Task: estimate the r2SCAN+rVV10//rev-vdW-DF2 result for MoF<sub>5</sub>(a) → MoF<sub>4</sub>(a) + F(a) on the Mo(110) facet (remark: this method puts whole depositions too far uphill).
Answer: energy change of the surface reaction, each species adsorbed on its own -0.60 eV

Task: estimate the rev-vdW-DF2//r2SCAN+rVV10 result for the reaction RuO4 → RuO3* + O* at a full inhibitor layer of trimethylamine (bound by NMe3 → C3H8N* + ½ H2; 3.2 per nm²) on pristine Ru(0001) (1.57 nm² cell) (remark: not checked against measurements).
Answer: reaction energy from the separated reactants to the adsorbed products -4.14 eV

Q: What does HSE06-D3(BJ)//r2SCAN+rVV10 give for the reaction O-[C5H13O2Si]* + MoCl5 → O-MoCl4* + [C5H13O2Si]Cl at a full inhibitor layer of trimethoxy(propyl)silane (bound by Si(nPr)(OMe)3 + H* → SiC5H13O2* + CH4O; 2.8 per nm²) on amorphous SiO<sub>2</sub> with 4.1 OH/nm² (1.45 nm² cell) (remark: not checked against measurements; one patch of a glass that a learned potential made; the separated products may be too high; the slab has a lower form)?
A: The ΔE, separated reactants → separated products is -0.36 eV.